DFT results

Q: What does transition-state theory on RPBE//r2SCAN+rVV10 give for the etch step (*Si)2SiCl2 + H2O(g) → (*Si)SiCl2(OH) + *SiH (H2O breaking the Si-Si back bond; once the site has reacted with 1 Cl2) on (100) silicon with a 2×1 dimer reconstruction and every dimer atom singly Cl-terminated (1.18 nm² slab model) (remark: r2SCAN+rVV10 missed its lab check on barriers; includes the strain of a crowded layer)?
A: The log₁₀ of the barrier-crossing rate (s⁻¹ per free site) from the gas phase at 25 °C and 1 Torr is -11.8, the log₁₀ of the barrier-crossing rate (s⁻¹ per free site) from the gas phase at 250 °C and 1 Torr is -6.2 and the log₁₀ of the barrier-crossing rate (s⁻¹ per free site) from the gas phase at 600 °C and 1 Torr is -3.1.

Task: estimate the transition-state theory on ωB97M-V//r2SCAN+rVV10 result for the etch step (*Ge)(*Si)SiF2 + HF(g) → (*Si)SiF3 + *GeH (HF breaking the Si-Ge back bond; once the site has reacted with 1 F2) on Si<sub>0.5</sub>Ge<sub>0.5</sub>(100)-(2×1) with its dimer atoms each bearing one F (Si site, starting bond distances to F/F/Si/Ge = 1.59/1.59/2.34/2.38 Å, 1.22 nm² cell) (remark: r2SCAN+rVV10 missed its lab check on barriers; one random arrangement of the alloy).
Answer: log10 r (r in s⁻¹ per free site) from the gas phase at 1 Torr, 25 °C -15.6, log10 r (r in s⁻¹ per free site) from the gas phase at 1 Torr, 250 °C -8.0, log10 r (r in s⁻¹ per free site) from the gas phase at 1 Torr, 600 °C -3.8, log10 of the first-order rate constant in s⁻¹ for reaction of the adsorbed reactant at 25 °C -13.6, log10 of the first-order rate constant in s⁻¹ for reaction of the adsorbed reactant at 250 °C -2.6 and log10 of the first-order rate constant in s⁻¹ for reaction of the adsorbed reactant at 600 °C 3.2

Task: estimate the transition-state theory on r2SCAN+rVV10 result for the reaction O-SnMe(NMe2)2* + H2O → O-SnMe(NMe2)(OH)* + HNMe2 (co-reactant's ligand exchange; following O-H* + SnMe(NMe2)3 → O-SnMe(NMe2)2* + HNMe2; the grafted Sn is bonded to two O of the surface) on a-InGaZnO<sub>4</sub> surface, OH coverage 6.9 nm⁻² (lateral cell area of 1.16 nm²) (remark: this method missed its lab check on barriers; a higher saddle may lie on the way; one patch of a glass that a learned potential made).
Answer: log10 r (r in s⁻¹ per free site), from the gas phase at 1 Torr and 300 °C 4.7, log10 r (r in s⁻¹ per free site), from the gas phase at 1 Torr and 400 °C 4.3, log₁₀ of the first-order rate constant for reaction from the adsorbed state, in s⁻¹, at 100 °C 5.1, log₁₀ of the first-order rate constant for reaction from the adsorbed state, in s⁻¹, at 200 °C 6.5, log₁₀ of the first-order rate constant for reaction from the adsorbed state, in s⁻¹, at 300 °C 7.5 and log₁₀ of the first-order rate constant for reaction from the adsorbed state, in s⁻¹, at 400 °C 8.1

Task: estimate the transition-state theory on HSE06-D3(BJ)//r2SCAN+rVV10 result for the etch step (*Ge)2GeBr2 + HBr(g) → (*Ge)GeBr3 + *GeH (HBr breaking the Ge-Ge back bond; once the site has reacted with 1 Br2) on (100) germanium with a 2×1 dimer reconstruction and every dimer atom singly Br-terminated (1.28 nm² slab model) (remark: r2SCAN+rVV10 missed its lab check on barriers; includes the strain of a crowded layer; one ligand starts as a bridge to another atom; other bonds change too).
Answer: log₁₀ of the barrier-crossing rate (s⁻¹ per free site) from the gas phase at 25 °C and 1 Torr -29.6, log₁₀ of the barrier-crossing rate (s⁻¹ per free site) from the gas phase at 250 °C and 1 Torr -15.9, log₁₀ of the barrier-crossing rate (s⁻¹ per free site) from the gas phase at 600 °C and 1 Torr -8.4, base-10 logarithm of the first-order rate constant in s⁻¹ for reaction of the adsorbed reactant at 25 °C -24.1 and base-10 logarithm of the first-order rate constant in s⁻¹ for reaction of the adsorbed reactant at 250 °C -9.0